| compound | method | remark | work of separation [J m-2] |
|---|---|---|---|
| the Σ5 (310)[001] symmetric tilt grain boundary in rock-salt HfN | DFT (r2SCAN) | not checked against measurements; a lower structure may exist | 2.47 |